Simulation summary

Sn₂CTe₂ (space group #139) | rev-vdW-DF2 | volume: 23.2 Å³ per atom
TaGe (space group #216) | rSCAN | density of states within about 0.2 eV of the Fermi level: 0.685 states/eV per atom | mean Fermi velocity: 4.367 10⁵ m/s | elastic constant C11: 110.3 GPa | elastic constant C12: 89.19 GPa | elastic constant C44: -6.86 GPa
Ga₅P₃AsSb (space group #8) | LDA (remark: doubtful: it includes the strain energy of another functional's geometry) | formation energy: -0.28 eV per atom
GeSiO4 (space group Cmmm), +2% biaxial strain in the (001) plane | PET-OMat-S (machine-learned potential) | volume: 9.1 Å³ per atom
YSc₃O₆ (space group #146), +1.6% uniaxial strain along [0001] | PBEsol | electron effective mass: 1.54 electron masses
Ir3Al (space group Pm-3m), on the lattice of Ir3In | AM05 (remark: without LO-TO splitting) | highest zone-center phonon: 210 cm⁻¹
defect chalcopyrite ZnGa2S4 (space group I-4) | PBE | calculated band gap: 2.41 eV
lanthanum tantalate (space group #119), +1% uniaxial strain along [110] | GW (G0W0@PBE) | calculated band gap: 3.68 eV
GeSi₄C (space group #156) | PBEsol | formation energy: 0.35 eV per atom
InTeI, two-dimensional crystal, +0.75% uniaxial strain along a shortest lattice vector | HSE06@PBE | calculated smallest direct gap: 2.718 eV
magnesium metastannate (space group #12), on the lattice of CdSnO3 | HSE06@PBE | calculated smallest direct gap: 2.604 eV
SrAl4 (space group I4/mmm), +3% uniaxial strain along [001] | PBE | lattice constant a: 4.421 Å | lattice constant c: 11.60 Å | density: 2.865 g/cm³ | mean distance to the nearest neighbour: 2.835 Å | shortest distance from Al to its first shell of neighbours: 2.683 Å | longest distance from Al to its first shell of neighbours: 2.704 Å; vs experiment: unstrained SrAl4 (BaAl4 type, I4/mmm): a = 4.463 Å; unstrained SrAl4 (I4/mmm): density = 2.948 g/cm³ (X-ray density)